| Formula | Symmetry | Case | Method | Remark | Result |
|---|---|---|---|---|---|
| monoclinic ZrO2 | P21/c | interstitial Ti | G₀W₀@r2SCAN + r2SCAN relaxation energies | a lower state may be missing; less sure for a partly filled d or f shell; the host's gap may be too narrow; not converged with the cell's size; not checked against measurements | transition level above valence band (+3/+2) 3.17 eV; transition level above valence band (+2/+1) 4.08 eV |
| gas-phase reaction S(OEt)2 → S(OEt) + OEt | - | - | PBE0-D3(BJ) | - | S-O distance to the leaving ligand in the reactant 1.628 Å; total Wiberg-Mayer bond order to the leaving ligand 0.91; relaxed force constant of the bond that breaks 409 N/m; Bader charge on the leaving ligand in the reactant -0.57 e; electronic dissociation energy to unrelaxed fragments 279 kJ/mol |
| Pca2₁ HfO₂ with 6.25% Al on cation sites and compensating vacancies on 1.56% of O sites, dopants filling adjacent cation planes perpendicular to the b axis in turn | - | Hf₃₀Al₂O₆₃ cell relaxed to zero stress, spatially uniform P reversal passing through the tetragonal configuration | r2SCAN+rVV10 | this method missed its lab check; real films switch at far lower fields | intrinsic coercive field from the path's steepest slope (forward) 11.0 MV/cm; intrinsic coercive field from the path's steepest slope (backward) 6.6 MV/cm |
| the reaction Mo(NH3)(OH)* → Mo(H2O)(NH2)* on Mo/N-terminated β-Mo2N(001) | - | - | rev-vdW-DF2 | this method missed its lab check; only an estimate, as no saddle converged; further bonds break past the saddle | activation barrier from the adsorbed reactant 1.17 eV |